## an isolated pair of neutral Si and W atoms, lowest electronic state found, relative to the separate atoms
scalar-relativistic Hartree-Fock results
remark: not checked against measurements
interaction energy ΔE_int at 0.6 Å: 807.9 eV
interaction energy ΔE_int at 0.7 Å: 477.9 eV
interaction energy ΔE_int at 0.8 Å: 299.5 eV

## pair of neutral S and In atoms in vacuum, lowest electronic state found, relative to the separate atoms
scalar-relativistic Hartree-Fock results
remark: not checked against measurements
interaction energy ΔE_int at 0.25 Å: 8343.8 eV
interaction energy ΔE_int at 0.3 Å: 5571.7 eV
interaction energy ΔE_int at 0.35 Å: 3847.3 eV
interaction energy ΔE_int at 0.4 Å: 2696.2 eV
interaction energy ΔE_int at 0.5 Å: 1442.9 eV
interaction energy ΔE_int at 0.6 Å: 849.7 eV